Simulation summary

crystal, system, method, remark, contact hyperfine coupling to the Zn-67 nucleus [MHz], principal ⁶⁷Zn hyperfine coupling constant of smallest magnitude [MHz], intermediate-magnitude principal value of the ⁶⁷Zn hyperfine tensor [MHz], ⁶⁷Zn hyperfine tensor eigenvalue of greatest magnitude [MHz]
amorphous In-Zn oxide (In:Zn = 1:5), "Zn atom (neighbours O at 1.86, 1.94 and 1.98 Å; nearest metal Zn at 2.62 Å; 2.21 Å from the defect) at an O vacancy with one H 2.7 Å away (charge 0; as H on metal; the missing O was bonded to 1 In and 2 Zn; the metals nearest to the vacant site are In at 1.7 Å, Zn at 2.2 Å, Zn at 2.5 Å, Zn at 2.6 Å and Zn at 3.1 Å)", LAK on r2SCAN geometries, not checked against measurements; a learned potential made the glass; the isotropic part lacks core polarization; this form is never the stable one in HSE06, -0.6, -5.0, -8.5, 11.7
amorphous In-Zn mixed oxide with a molar In-to-Zn ratio of 1:1, "Zn atom (neighbours O at 1.88, 1.90 and 1.95 Å; nearest metal In at 3.02 Å; 4.5 Å from the defect) at an O vacancy holding one H (charge 0; as H on metal; the missing O was bonded to 3 In; nearest metals In at 2.0 Å, In at 2.3 Å, Zn at 2.8 Å, In at 2.8 Å and Zn at 3.2 Å)", HSE06 on r2SCAN geometries, not checked against measurements; a learned potential made the glass; it may ionize in a larger cell; the isotropic part lacks core polarization; this form is never the stable one in HSE06, 39.8, 33.3, 36.0, 50.2
amorphous In-Ga-Zn-O (In:Ga:Zn = 1:3:6), "Zn atom (neighbours O at 2.00, 2.01 and 2.04 Å; H at 1.69 Å; nearest metal Zn at 2.85 Å; 1.69 Å from the defect) at an O vacancy holding one H (charge 0; as H on metal; the missing O was bonded to 1 Ga and 3 Zn; nearest metals Zn at 1.6 Å, Ga at 1.8 Å, Zn at 2.2 Å, Zn at 2.7 Å and Zn at 3.5 Å)", LAK on r2SCAN geometries, not checked against measurements; a learned potential made the glass; the isotropic part lacks core polarization; this form is never the stable one in HSE06, 16.2, 13.7, 15.0, 19.9